formula  space group  system  theory  remark  result
wurtzite ZnO(10-10) face after fluorination to 11.9 F atoms per nm²  -  surface Zn atom (bonded to 2 O and 2 F, and to O of the adsorbate; 2.6 Å below the adsorbate-free surface's top heavy atom) beside intact adsorbed acetic acid, coverage 0.75 per nm²  HSE06 ΔSCF on r2SCAN+rVV10 geometries  its lab check passed, but had no case like this; the surface is metastable, as it has a lower form  Zn 2p3/2 BE shift from the substrate signal 0.48 eV
Rh at the [-111] Σ13 (431) symmetric tilt grain boundary in bcc Mo  -  one solute atom per 1.01 nm²  GGA-PBEsol  the same calculation in r2SCAN missed its lab check  segregation energy at the most stable site, relative to a substitutional site in bulk Mo (negative = favorable segregation) -0.95 eV
gas-phase formation of NbF₃I₂ and HF from NbF₄I and HI by protonolysis  -  -  ωB97M-V//ωB97X-D3(BJ)  this method missed its lab check on transition metals' reaction enthalpies  ΔrH(298 K) 45.3 kJ/mol; reaction free energy ΔG at 100 °C and 1 bar 47.9 kJ/mol; reaction free energy ΔG at 200 °C and 1 bar 48.8 kJ/mol; reaction free energy ΔG at 300 °C and 1 bar 49.7 kJ/mol; reaction free energy ΔG at 400 °C and 1 bar 50.5 kJ/mol
intermetallic PtAl₂  Fm-3m, #225  free-standing 0.76 nm diameter [110] nanowire, 11 atoms per repeat, as Al7Pt4  PBEsol + non-self-consistent spin-orbit coupling on rescaled r2SCAN geometries  run without spin, though it may be magnetic  electronic density of states at the Fermi energy, N(EF) 0.988 states/(eV atom)
GaN(0001) with three F for every four top Ga atoms and adsorbed WF₆  -  coverage 0.95 per nm², intact  r2SCAN+rVV10  the slab has an unscreened polarization field; a bond of the surface opens  substrate deformation energy E_def,sub 1.15 eV; distortion energy of the adsorbate, E_dist,ads 2.30 eV; adsorbate-surface interaction energy E_int at the adsorbed geometry -4.80 eV; nonlocal vdW term of the adsorption energy -0.43 eV
initially bare rutile TiO2(110), after replacing 0.9 O per nm² by S  -  1.15 nm² cell  r2SCAN+rVV10  sensitive to the slab's thickness  mean QTAIM (Bader) atomic charge of added S bonded to 2 Ti -0.86 e; mean length of the S-Ti bonds formed by added S with Ti coordination number 2 2.296 Å
amorphous In-Zn oxide (In:Zn = 1:3)  -  O atom (bonded to 1 In and 3 Zn; 3.19 Å from the defect) at an O vacancy holding one H (charge +1; as H on metal; the missing O was bonded to 4 Zn; nearest metals Zn at 1.9 Å, Zn at 2.0 Å, Zn at 2.0 Å, Zn at 3.0 Å and Zn at 3.5 Å)  LAK on r2SCAN geometries  such values missed their lab check; a learned potential made the glass  ¹⁷O C_Q 2.22 MHz
hydroxylated β-Ga2O3(010), with 5.8 terminal OH and 5.8 bridging OH per nm²  -  surface Ga atom (bonded to 4 O, and to N of the adsorbate; 1.9 Å below the adsorbate-free surface's top heavy atom) beside the adsorbed product of the step O-Sn(NMe2)3* + H2O → O-Sn(NMe2)2(OH)* + HNMe2 (earlier: Sn(NMe2)4 binds at O-H and loses NMe2 as HNMe2), coverage 0.73 per nm²  r2SCAN+rVV10  the product may have lower forms  minimum Ga–O bond length 1.90 Å; length of the longest gallium–oxygen bond 1.94 Å; substrate–adsorbate bond distance d(Ga–N) 2.04 Å